DFT results

DFT-r2SCAN predicts that interstitial Cl in Mo3Si [Pm-3n] (another low site, Cl next to 1 Si and 3 Mo, 1.39 Å from the nearest ideal Si site) has a vibrational energy ħω of Cl in the fixed host (lowest of three modes) of 33 meV, a vibrational energy ħω of Cl in the fixed host (middle of three modes) of 51 meV and a vibrational energy ħω of Cl in the fixed host (highest of three modes) of 61 meV.

DFT-r2SCAN predicts that chlorine trapped by the nitrogen vacancy in VN (vanadium nitride) [P6̄m2, #187] (6 V and 8 N around the chlorine atom) has a vibrational energy ħω of Cl in the fixed host (lowest of three modes) of 58 meV, a vibrational energy ħω of Cl in the fixed host (middle of three modes) of 58 meV and a vibrational energy ħω of Cl in the fixed host (highest of three modes) of 58 meV.

DFT-r2SCAN predicts that migration of the Cl interstitial in Ti (titanium) [P6₃/mmc, #194] (at the highest saddle for in-plane diffusion in (001), Cl coordinated by 6 Ti, host Ti displaced off lattice sites) has a vibrational energy ħω of Cl in the fixed host (lower of two modes across the path) of 30 meV and a vibrational energy ħω of Cl in the fixed host (higher of two modes across the path) of 53 meV.